First-principles data

vacancy-compensated Gd-doped Pca2₁ Hf₀.₅Zr₀.₅O₂, Gd on 12.5% of cation sites and vacancies on 3.12% of O sites, (111) film at +2% biaxial strain, one quasi-random Hf14Zr14Gd4O62 cell, uniform polarization reversal with oxygen crossing the cation planes, through Pbcm by r2SCAN (remark: not checked against measurements; the polar phase is strongly distorted) → polarization switching barrier 188.2 meV per formula unit, ΔE between final and initial polarization states, E_final − E_initial, with dopants kept on their original sites 22.7 meV per formula unit, Psp (half the switching charge along c) 74.5 μC/cm²
wz-AlN with O impurities on 6.25% of anion lattice sites, compensated by vacancies on 2.08% of cation lattice sites, (0001) film at +2% biaxial strain, Al47N45O3 cell, uniform polarization reversal through the layered hexagonal structure by HSE06 on r²SCAN+rVV10 geometries (remark: not checked against measurements) → polarization switching barrier 260.3 meV per formula unit
polar orthorhombic (Pca21) HfO2 with Ce on 12.5% of the cation sites, (111) film at 0% biaxial strain, one quasi-random Hf28Ce4O64 cell, uniform polarization reversal with the polar and spacer layers swapping roles by r²SCAN+rVV10 (remark: not checked against measurements; another path to the same state is lower) → polarization switching barrier 75.7 meV per formula unit
magnesium- and hafnium-codoped wurtzite GaN, with 8.33% and 8.33% of cation sites occupied, respectively, (0001) film at +2% biaxial strain, one quasi-random Ga40Mg4Hf4N48 cell, uniform polarization reversal through the layered hexagonal structure by PBEsol (remark: not checked against measurements) → polarization switching barrier 325.3 meV per formula unit, ΔE between final and initial polarization states, E_final − E_initial, with dopants kept on their original sites 2.1 meV per formula unit, Psp (half the switching charge along c) 117.8 μC/cm²
vacancy-compensated Gd-doped Pca2₁ HfO₂, Gd on 6.25% of cation sites and vacancies on 1.56% of O sites, (001) film at +1% biaxial strain, one quasi-random Hf30Gd2O63 cell, uniform polarization reversal with oxygen crossing the cation planes, through Pbcm by LDA (remark: not checked against measurements) → polarization switching barrier 158.2 meV per formula unit, ΔE between final and initial polarization states, E_final − E_initial, with dopants kept on their original sites 3.5 meV per formula unit, Psp (half the switching charge along c) 67.0 μC/cm²
Pca2₁ Hf₀.₅Zr₀.₅O₂ with 12.5% Ce on the cation sites, (111) film at +2% biaxial strain, one quasi-random Hf14Zr14Ce4O64 cell, lowest unconstrained path found for polarization reversal in 32 formula units by LDA (remark: not checked against measurements) → polarization switching barrier 11.1 meV per formula unit
Ca-substituted wurtzite ZnO (25% cation-site substitution), (0001) film at +2% biaxial strain, one quasi-random Zn36Ca12O48 cell, uniform polarization reversal through the layered hexagonal structure by LDA (remark: not checked against measurements) → polarization switching barrier 100.9 meV per formula unit, ΔE between final and initial polarization states, E_final − E_initial, with dopants kept on their original sites 3.9 meV per formula unit, Psp (half the switching charge along c) 62.0 μC/cm²
vacancy-compensated Tb-doped Pca2₁ HfO₂, Tb on 12.5% of cation sites and vacancies on 3.12% of O sites, stress-free, one quasi-random Hf28Tb4O62 cell, uniform polarization reversal with oxygen crossing the cation planes, through Pbcm by r2SCAN (remark: not checked against measurements) → polarization switching barrier 188.2 meV per formula unit, ΔE between final and initial polarization states, E_final − E_initial, with dopants kept on their original sites 25.9 meV per formula unit, Psp (half the switching charge along c) 70.0 μC/cm²
vacancy-compensated Er-doped Pca2₁ HfO₂, Er on 6.25% of cation sites and vacancies on 1.56% of O sites, (111) film at 0% biaxial strain, one quasi-random Hf30Er2O63 cell, uniform polarization reversal with the polar and spacer layers swapping roles by r²SCAN+rVV10 (remark: not checked against measurements) → polarization switching barrier 65.8 meV per formula unit, ΔE between final and initial polarization states, E_final − E_initial, with dopants kept on their original sites 15.1 meV per formula unit, Psp (half the switching charge along c) 49.8 μC/cm², spontaneous polarization along the film normal 29.0 μC/cm²
polar orthorhombic (Pca21) HfO₂ with Y on 6.25% of the cation sites and Ta on 6.25% of the cation sites, (001) film at +2% biaxial strain, one quasi-random Hf28Y2Ta2O64 cell, uniform polarization reversal with the polar and spacer layers swapping roles by r²SCAN+rVV10 (remark: not checked against measurements; the path passes a structure below both polar states) → polarization switching barrier 13.7 meV per formula unit
gallium- and yttrium-codoped wurtzite AlN, with 4.17% and 4.17% of cation sites occupied, respectively, stress-free, one quasi-random Al44Ga2Y2N48 cell, uniform polarization reversal through the layered hexagonal structure by r2SCAN (remark: not checked against measurements) → polarization switching barrier 246.2 meV per formula unit, ΔE between final and initial polarization states, E_final − E_initial, with dopants kept on their original sites 0.8 meV per formula unit
polar orthorhombic (Pca21) ZrO2, (011) film at +3% biaxial strain, uniform polarization reversal with oxygen crossing the cation planes, through Pbcm by HSE06 on r²SCAN+rVV10 geometries (remark: not checked against measurements) → polarization switching barrier 169.1 meV per formula unit
polar orthorhombic HfO₂ (Pca2₁) with C on 1.56% of anion sites, charge-compensated by vacancies on 1.56% of O sites, stress-free, Hf32CO62 cell, uniform polarization reversal with oxygen crossing the cation planes, through Pbcm by PBEsol (remark: not checked against measurements) → polarization switching barrier 188.3 meV per formula unit, ΔE between final and initial polarization states, E_final − E_initial, with dopants kept on their original sites 0.2 meV per formula unit, Psp (half the switching charge along c) 73.8 μC/cm²
wurtzite ZnO with Mn on 25% of the cation sites, stress-free, one quasi-random Zn36Mn12O48 cell, lowest unconstrained path found for polarization reversal in 48 formula units by LDA (remark: not checked against measurements; an electronic state is unsure; a structure has almost no gap, so the k-mesh may be too coarse) → polarization switching barrier 63.3 meV per formula unit
polar orthorhombic (Pca21) HfO₂ with Y on 6.25% of the cation sites and Nb on 6.25% of the cation sites, (001) film at +2% biaxial strain, one quasi-random Hf28Y2Nb2O64 cell, uniform polarization reversal with oxygen crossing the cation planes, through Pbcm by LDA (remark: not checked against measurements) → polarization switching barrier 152.2 meV per formula unit, ΔE between final and initial polarization states, E_final − E_initial, with dopants kept on their original sites 0.8 meV per formula unit, Psp (half the switching charge along c) 68.8 μC/cm²
sodium- and aluminum-codoped wurtzite ZnO, with 25% and 25% of cation sites occupied, respectively, stress-free, one quasi-random Zn24Na12Al12O48 cell, lowest unconstrained path found for polarization reversal in 48 formula units by HSE06 on r²SCAN+rVV10 geometries (remark: not checked against measurements) → polarization switching barrier 16.8 meV per formula unit